Simulation summary

disilicon dinitride oxide [Cmc21], zinc incorporated on the silicon sublattice, net spin 2 μB at charge 0 and 1 μB at charge -1, in a metastable form at charge -1 by DD-r2SCAN (remark: such values missed their lab check) => energy released on relaxing charge state 0 from the equilibrium geometry of charge state -1 to its own 1.00 eV, Huang-Rhys parameter for charge state 0, from the relaxed geometry of charge state -1 16, effective harmonic phonon energy of the q = 0 potential energy curve in the 0/-1 configuration coordinate diagram 54 meV, energy released on relaxing charge state -1 from the equilibrium geometry of charge state 0 to its own 1.09 eV, Huang-Rhys parameter for charge state -1, from the relaxed geometry of charge state 0 16, effective harmonic phonon energy of the q = -1 potential energy curve in the 0/-1 configuration coordinate diagram 60 meV